Q: What does HSE06 give for substitutional gallium on the zinc site in MgZnO<sub>2</sub> in Pmc2<sub>1</sub>, #26 (chemically ordered alloy) (remark: this method missed its lab check)?
A: The maximum stable charge state, q<sub>max</sub> is 1 e and the lowest thermodynamically stable charge state is 0.00 e.

Q: What does DD-RSH-CAM give for substitutional cadmium on the titanium site in cubic SrTiO<sub>3</sub> in Pm-3m, #221 (remark: a further charge may be stable)?
A: The maximum stable charge state, q<sub>max</sub> is 1 e and the lowest thermodynamically stable charge state is -2 e.

Task: estimate the DD-RSH-CAM result for substitutional iron on the bismuth site in BiSbTe<sub>3</sub> in P2/m, #10 (chemically ordered alloy) (remark: a further charge may be stable; this method missed its lab check).
Answer: maximum stable charge state, q<sub>max</sub> 0.00 e and lowest thermodynamically stable charge state -1 e

Q: What does r2SCAN with HSE06 band edges give for substitutional gold on the lithium site in trigonal LiNbO<sub>3</sub> (remark: a further charge may be stable)?
A: The maximum stable charge state, q<sub>max</sub> is 4 e and the lowest thermodynamically stable charge state is 0.00 e.

Q: What does r2SCAN+rVV10 with HSE06 band edges give for an interstitial sodium atom in Al<sub>4</sub>Sb<sub>3</sub>As in P-43m, #215 (chemically ordered alloy) (remark: a lower state may be missing)?
A: The maximum stable charge state, q<sub>max</sub> is 1 e and the lowest thermodynamically stable charge state is 0.00 e.

Task: estimate the HSE06 result for interstitial Ti in Mg3CdTe4 in P-43m (an ordered alloy) (remark: a lower state may be missing; a charge may not be stable; a further charge may be stable; this method missed its lab check).
Answer: maximum stable charge state, q<sub>max</sub> 3 e

Task: estimate the r2SCAN with HSE06 band edges result for Au on Al's site in luzonite Ga3AlAs4 in P-43m (an ordered alloy) (remark: a lower state may be missing).
Answer: maximum stable charge state, q<sub>max</sub> 0.00 e

Q: What does HSE06 give for substitutional platinum on the aluminum site in Ga<sub>3</sub>AlP<sub>4</sub> in P-43m, #215 (chemically ordered alloy)?
A: The maximum stable charge state, q<sub>max</sub> is 1 e.

Task: estimate the DD-RSH-CAM result for Br on N's site in Si2CN4 in Aea2 (on the 8b site with 1 C neighbours at a mean 1.21 Å) (remark: a further charge may be stable).
Answer: maximum stable charge state, q<sub>max</sub> 2 e and lowest thermodynamically stable charge state 0.00 e

Task: estimate the HSE06 result for substitutional silicon on the bismuth site in rhombohedral Bi<sub>2</sub>Se<sub>3</sub> (remark: this method missed its lab check).
Answer: maximum stable charge state, q<sub>max</sub> 1 e and lowest thermodynamically stable charge state 0.00 e

Q: What does HSE06 give for Co on Y's site in rhombohedral YOF in R-3m (remark: a further charge may be stable; this method missed its lab check)?
A: The maximum stable charge state, q<sub>max</sub> is 1 e.

Q: What does r2SCAN+rVV10 with HSE06 band edges give for substitutional bismuth on the cadmium site in CdTe (remark: a further charge may be stable)?
A: The maximum stable charge state, q<sub>max</sub> is 1 e and the lowest thermodynamically stable charge state is 0.00 e.

Q: What does HSE06 give for I on Se's site in monoclinic As2Se3 in P21/c (on the 4e site with 2 As neighbours at a mean 2.43 Å) (remark: a charge may not be stable; a further charge may be stable; this method missed its lab check)?
A: The maximum stable charge state, q<sub>max</sub> is 1 e and the lowest thermodynamically stable charge state is -1 e.

Task: estimate the r2SCAN with HSE06 band edges result for substitutional rhodium on the zinc site in Zn<sub>4</sub>SeS<sub>3</sub> in P-43m, #215 (chemically ordered alloy) (remark: a charge may not be stable).
Answer: maximum stable charge state, q<sub>max</sub> 2 e

Q: What does HSE06 give for Se on Sb's site in zinc-blende InSb in F-43m (remark: a further charge may be stable; this method missed its lab check)?
A: The maximum stable charge state, q<sub>max</sub> is 1 e and the lowest thermodynamically stable charge state is 0.00 e.

Task: estimate the DD-RSH-CAM result for Sc on Ge's site in alpha-GeSe in Pnma (remark: this method missed its lab check).
Answer: maximum stable charge state, q<sub>max</sub> 1 e

Task: estimate the DD-RSH-CAM result for interstitial N in Bi3SbTe6 in R-3m (an ordered alloy) (remark: a lower state may be missing; a further charge may be stable; this method missed its lab check).
Answer: maximum stable charge state, q<sub>max</sub> 0.00 e and lowest thermodynamically stable charge state -1 e

Task: estimate the HSE06 result for an interstitial gold atom in cubic BAs in F-43m, #216 (remark: a lower state may be missing; this method missed its lab check).
Answer: maximum stable charge state, q<sub>max</sub> 1 e and lowest thermodynamically stable charge state -1 e

Q: What does HSE06 give for an interstitial lithium atom in InAl<sub>3</sub>P<sub>4</sub> in P-43m, #215 (chemically ordered alloy) (remark: a lower state may be missing; this method missed its lab check)?
A: The maximum stable charge state, q<sub>max</sub> is 1 e and the lowest thermodynamically stable charge state is 0.00 e.

Q: What does DD-RSH-CAM give for I on S's site in zinc-blende CdS in F-43m (remark: a further charge may be stable; this method missed its lab check)?
A: The maximum stable charge state, q<sub>max</sub> is 1 e and the lowest thermodynamically stable charge state is 0.00 e.

Q: What does r2SCAN+rVV10 with HSE06 band edges give for substitutional iridium on the molybdenum site in 2H-MoSe<sub>2</sub> (remark: a further charge may be stable)?
A: The maximum stable charge state, q<sub>max</sub> is 1 e.

Task: estimate the DD-RSH-CAM result for substitutional platinum on the zinc site in sphalerite (ZnS) (remark: a charge may not be stable).
Answer: maximum stable charge state, q<sub>max</sub> 2 e and lowest thermodynamically stable charge state -2 e

Task: estimate the r2SCAN with HSE06 band edges result for substitutional nitrogen on the oxygen site in Aurivillius-phase SrBi<sub>2</sub>Ta<sub>2</sub>O<sub>9</sub> in Cmc2<sub>1</sub>, #36 (substitutional site 8b, coordination number 1 with Ta ligands, mean bond length at the site 1.89 Å) (remark: a further charge may be stable; this method missed its lab check).
Answer: maximum stable charge state, q<sub>max</sub> 5 e and lowest thermodynamically stable charge state -1 e

Task: estimate the HSE06 result for substitutional antimony on the sulfur site in Ge<sub>4</sub>SeS<sub>3</sub> in P-1, #2 (ordered compound, not a random alloy, Wyckoff site 2i, 3 × Ge at d<sub>avg</sub> = 2.44 Å) (remark: a charge may not be stable; a further charge may be stable; not checked against measurements).
Answer: maximum stable charge state, q<sub>max</sub> 1 e

Q: What does r2SCAN+rVV10 with HSE06 band edges give for substitutional iridium on the germanium site in Ge<sub>4</sub>Se<sub>3</sub>S in P-1, #2 (ordered alloy, Wyckoff 2i, site coordination 1 S + 2 Se, d<sub>avg</sub> = 2.53 Å)?
A: The maximum stable charge state, q<sub>max</sub> is 1 e and the lowest thermodynamically stable charge state is -3 e.

Q: What does r2SCAN with HSE06 band edges give for substitutional platinum on the germanium site in tetragonal GeO<sub>2</sub> (remark: a charge may not be stable; a further charge may be stable)?
A: The maximum stable charge state, q<sub>max</sub> is 2 e.

Q: What does r2SCAN with HSE06 band edges give for substitutional vanadium on the aluminum site in zinc blende AlP in F-43m, #216 (remark: this method missed its lab check)?
A: The maximum stable charge state, q<sub>max</sub> is 1 e.

Q: What does r2SCAN with HSE06 band edges give for substitutional rhenium on the titanium site in tetragonal PbTiO<sub>3</sub>?
A: The maximum stable charge state, q<sub>max</sub> is 3 e and the lowest thermodynamically stable charge state is 0.00 e.

Q: What does HSE06 give for substitutional gadolinium on the zinc site in ZnSe (remark: this method missed its lab check)?
A: The maximum stable charge state, q<sub>max</sub> is 1 e and the lowest thermodynamically stable charge state is 0.00 e.

Task: estimate the r2SCAN+rVV10 with HSE06 band edges result for an interstitial copper atom in alpha-MoO<sub>3</sub> (remark: a lower state may be missing; a further charge may be stable).
Answer: maximum stable charge state, q<sub>max</sub> 3 e and lowest thermodynamically stable charge state 0.00 e

Q: What does HSE06 give for Re on Cu's site in Cu2O in Pn-3m?
A: The maximum stable charge state, q<sub>max</sub> is 1 e and the lowest thermodynamically stable charge state is -1 e.

Q: What does r2SCAN with HSE06 band edges give for Pd on Al's site in YAG (Y3Al5O12) in Ia-3d (on the 16a site with 6 O neighbours at a mean 1.92 Å)?
A: The maximum stable charge state, q<sub>max</sub> is 1 e and the lowest thermodynamically stable charge state is -3 e.